First-principles data

scalar-relativistic LDA gives a pair of neutral Ca and Kr atoms in vacuum (lowest electronic state found, head-on collision, vs. center-of-mass energy) (remark: not checked against measurements) a minimum internuclear distance at a collision energy of 1000 eV of 0.544 Å and a minimum internuclear distance at a collision energy of 3000 eV of 0.3749 Å. scalar-relativistic LDA gives a pair of neutral Na and Hg atoms in vacuum (lowest electronic state found, head-on collision, vs. center-of-mass energy) (remark: not checked against measurements) a minimum internuclear distance at a collision energy of 1 eV of 2.173 Å, a minimum internuclear distance at a collision energy of 3 eV of 1.916 Å, a minimum internuclear distance at a collision energy of 10 eV of 1.598 Å, a minimum internuclear distance at a collision energy of 30 eV of 1.316 Å, a minimum internuclear distance at a collision energy of 100 eV of 1.027 Å and a minimum internuclear distance at a collision energy of 300 eV of 0.777 Å. scalar-relativistic Hartree-Fock gives a pair of neutral Ag and Pt atoms in vacuum (lowest electronic state found, head-on collision, vs. center-of-mass energy) (remark: not checked against measurements) a minimum internuclear distance at a collision energy of 300 eV of 0.986 Å, a minimum internuclear distance at a collision energy of 1000 eV of 0.745 Å and a minimum internuclear distance at a collision energy of 3000 eV of 0.548 Å. scalar-relativistic LDA gives a pair of neutral Ba and Pt atoms in vacuum (lowest electronic state found, head-on collision, vs. center-of-mass energy) (remark: not checked against measurements) a minimum internuclear distance at a collision energy of 300 eV of 1.021 Å, a minimum internuclear distance at a collision energy of 1000 eV of 0.773 Å and a minimum internuclear distance at a collision energy of 3000 eV of 0.570 Å. scalar-relativistic MP2 predicts that a pair of neutral Ru and Tl atoms in vacuum (lowest electronic state found, head-on collision, vs. center-of-mass energy) (remark: not checked against measurements; lacks spin-orbit coupling, which matters here; far from CCSD(T), as second order isn't enough) has a minimum internuclear distance at a collision energy of 3 eV of 1.939 Å. scalar-relativistic Hartree-Fock predicts that an isolated pair of neutral H and Co atoms (lowest electronic state found, head-on collision, by centre-of-mass energy) (remark: not checked against measurements) has a minimum internuclear distance at a collision energy of 3 eV of 1.085 Å, a minimum internuclear distance at a collision energy of 10 eV of 0.847 Å, a minimum internuclear distance at a collision energy of 30 eV of 0.623 Å, a minimum internuclear distance at a collision energy of 100 eV of 0.4252 Å, a minimum internuclear distance at a collision energy of 300 eV of 0.2827 Å and a minimum internuclear distance at a collision energy of 1000 eV of 0.155 Å. scalar-relativistic PBE0 gives an isolated pair of neutral Li and As atoms (lowest electronic state found, head-on collision, by centre-of-mass energy) (remark: not checked against measurements) a minimum internuclear distance at a collision energy of 1000 eV of 0.275 Å and a minimum internuclear distance at a collision energy of 3000 eV of 0.1635 Å. scalar-relativistic Hartree-Fock gives a pair of neutral Zr and In atoms in vacuum (lowest electronic state found, head-on collision, vs. center-of-mass energy) (remark: not checked against measurements) a minimum internuclear distance at a collision energy of 1 eV of 2.320 Å, a minimum internuclear distance at a collision energy of 3 eV of 2.138 Å, a minimum internuclear distance at a collision energy of 10 eV of 1.853 Å, a minimum internuclear distance at a collision energy of 30 eV of 1.538 Å, a minimum internuclear distance at a collision energy of 100 eV of 1.206 Å and a minimum internuclear distance at a collision energy of 300 eV of 0.938 Å. scalar-relativistic MP2 gives a pair of neutral Na and La atoms in vacuum (lowest electronic state found, head-on collision, vs. center-of-mass energy) (remark: not checked against measurements; less sure, as one determinant describes the pair poorly) a minimum internuclear distance at a collision energy of 1 eV of 2.449 Å and a minimum internuclear distance at a collision energy of 3 eV of 2.089 Å. scalar-relativistic r²SCAN gives a pair of neutral Sr and I atoms in vacuum (lowest electronic state found, head-on collision, vs. center-of-mass energy) (remark: not checked against measurements) a minimum internuclear distance at a collision energy of 1000 eV of 0.702 Å and a minimum internuclear distance at a collision energy of 3000 eV of 0.494 Å. scalar-relativistic CCSD(T) predicts that a pair of neutral Cl and Lu atoms in vacuum (lowest electronic state found, head-on collision, vs. center-of-mass energy) (remark: not checked against measurements) has a minimum internuclear distance at a collision energy of 1 eV of 1.738 Å, a minimum internuclear distance at a collision energy of 3 eV of 1.682 Å, a minimum internuclear distance at a collision energy of 10 eV of 1.546 Å, a minimum internuclear distance at a collision energy of 30 eV of 1.337 Å, a minimum internuclear distance at a collision energy of 300 eV of 0.816 Å and a minimum internuclear distance at a collision energy of 1000 eV of 0.581 Å. scalar-relativistic LDA gives a pair of neutral Sc and Hf atoms in vacuum (lowest electronic state found, head-on collision, vs. center-of-mass energy) (remark: not checked against measurements) a minimum internuclear distance at a collision energy of 300 eV of 0.833 Å, a minimum internuclear distance at a collision energy of 1000 eV of 0.609 Å and a minimum internuclear distance at a collision energy of 3000 eV of 0.4355 Å. scalar-relativistic LDA gives a pair of neutral N and Tc atoms in vacuum (lowest electronic state found, head-on collision, vs. center-of-mass energy) (remark: not checked against measurements) a minimum internuclear distance at a collision energy of 1000 eV of 0.4201 Å and a minimum internuclear distance at a collision energy of 3000 eV of 0.2733 Å. scalar-relativistic LDA predicts that a pair of neutral He and Ti atoms in vacuum (lowest electronic state found, head-on collision, vs. center-of-mass energy) (remark: not checked against measurements) has a minimum internuclear distance at a collision energy of 1 eV of 1.464 Å, a minimum internuclear distance at a collision energy of 3 eV of 1.286 Å, a minimum internuclear distance at a collision energy of 10 eV of 1.046 Å, a minimum internuclear distance at a collision energy of 30 eV of 0.802 Å, a minimum internuclear distance at a collision energy of 100 eV of 0.545 Å and a minimum internuclear distance at a collision energy of 300 eV of 0.3657 Å. scalar-relativistic CCSD(T) gives an isolated pair of neutral Zr and Nb atoms (lowest electronic state found, head-on collision, by centre-of-mass energy) (remark: not checked against measurements) a minimum internuclear distance at a collision energy of 1000 eV of 0.657 Å. scalar-relativistic ωB97M-V gives a pair of neutral H and Zn atoms in vacuum (lowest electronic state found, head-on collision, vs. center-of-mass energy) (remark: not checked against measurements) a minimum internuclear distance at a collision energy of 1 eV of 1.150 Å, a minimum internuclear distance at a collision energy of 3 eV of 1.036 Å, a minimum internuclear distance at a collision energy of 10 eV of 0.845 Å, a minimum internuclear distance at a collision energy of 30 eV of 0.636 Å, a minimum internuclear distance at a collision energy of 100 eV of 0.428 Å and a minimum internuclear distance at a collision energy of 300 eV of 0.2841 Å. scalar-relativistic r²SCAN predicts that a pair of neutral Br and Te atoms in vacuum (lowest electronic state found, head-on collision, vs. center-of-mass energy) (remark: not checked against measurements) has a minimum internuclear distance at a collision energy of 1 eV of 1.967 Å, a minimum internuclear distance at a collision energy of 3 eV of 1.884 Å, a minimum internuclear distance at a collision energy of 10 eV of 1.714 Å, a minimum internuclear distance at a collision energy of 30 eV of 1.490 Å, a minimum internuclear distance at a collision energy of 100 eV of 1.194 Å and a minimum internuclear distance at a collision energy of 300 eV of 0.929 Å. scalar-relativistic ωB97M-V predicts that a pair of neutral Zr and La atoms in vacuum (lowest electronic state found, head-on collision, vs. center-of-mass energy) (remark: not checked against measurements) has a minimum internuclear distance at a collision energy of 1000 eV of 0.707 Å and a minimum internuclear distance at a collision energy of 3000 eV of 0.507 Å. scalar-relativistic Hartree-Fock gives a pair of neutral B and Ir atoms in vacuum (lowest electronic state found, head-on collision, vs. center-of-mass energy) (remark: not checked against measurements; lacks spin-orbit coupling, which matters here) a minimum internuclear distance at a collision energy of 1 eV of 1.425 Å, a minimum internuclear distance at a collision energy of 3 eV of 1.361 Å, a minimum internuclear distance at a collision energy of 10 eV of 1.220 Å, a minimum internuclear distance at a collision energy of 30 eV of 1.045 Å, a minimum internuclear distance at a collision energy of 100 eV of 0.827 Å and a minimum internuclear distance at a collision energy of 300 eV of 0.621 Å. scalar-relativistic CCSD(T) predicts that a pair of neutral Fe and Te atoms in vacuum (lowest electronic state found, head-on collision, vs. center-of-mass energy) (remark: not checked against measurements; less sure, as one determinant describes the pair poorly) has a minimum internuclear distance at a collision energy of 100 eV of 1.109 Å. scalar-relativistic PBE0 predicts that a pair of neutral Cr and Sb atoms in vacuum (lowest electronic state found, head-on collision, vs. center-of-mass energy) (remark: not checked against measurements) has a minimum internuclear distance at a collision energy of 1 eV of 1.991 Å, a minimum internuclear distance at a collision energy of 3 eV of 1.873 Å, a minimum internuclear distance at a collision energy of 10 eV of 1.662 Å, a minimum internuclear distance at a collision energy of 30 eV of 1.412 Å, a minimum internuclear distance at a collision energy of 100 eV of 1.124 Å and a minimum internuclear distance at a collision energy of 300 eV of 0.857 Å. scalar-relativistic PBE0 predicts that an isolated pair of neutral Ar and Zr atoms (lowest electronic state found, head-on collision, by centre-of-mass energy) (remark: not checked against measurements) has a minimum internuclear distance at a collision energy of 1 eV of 2.266 Å, a minimum internuclear distance at a collision energy of 3 eV of 1.996 Å, a minimum internuclear distance at a collision energy of 10 eV of 1.685 Å, a minimum internuclear distance at a collision energy of 30 eV of 1.388 Å, a minimum internuclear distance at a collision energy of 100 eV of 1.070 Å and a minimum internuclear distance at a collision energy of 300 eV of 0.808 Å. scalar-relativistic ωB97M-V gives a pair of neutral K and Zn atoms in vacuum (lowest electronic state found, head-on collision, vs. center-of-mass energy) (remark: not checked against measurements) a minimum internuclear distance at a collision energy of 1000 eV of 0.514 Å and a minimum internuclear distance at a collision energy of 3000 eV of 0.3426 Å. scalar-relativistic LDA predicts that a pair of neutral Co and Ru atoms in vacuum (lowest electronic state found, head-on collision, vs. center-of-mass energy) (remark: not checked against measurements) has a minimum internuclear distance at a collision energy of 1 eV of 1.525 Å, a minimum internuclear distance at a collision energy of 3 eV of 1.475 Å, a minimum internuclear distance at a collision energy of 10 eV of 1.364 Å, a minimum internuclear distance at a collision energy of 30 eV of 1.210 Å, a minimum internuclear distance at a collision energy of 100 eV of 1.001 Å and a minimum internuclear distance at a collision energy of 300 eV of 0.800 Å.